First-principles data

Q: What does dielectric-dependent r²SCAN hybrid on r²SCAN geometries give for Sb on Si's site at the 30° Shockley partial in Si in Fd-3m (Burgers vector 1/6⟨112⟩, line along ⟨110⟩, glide plane (111), core structure: glide set, with its core atoms paired along the line, one defect per 15.4 Å of line) (remark: the same calculation in r2SCAN missed its lab check)?
A: The defect–dislocation interaction energy at defect charge q = +1, with attraction counted as positive is 0.21 eV.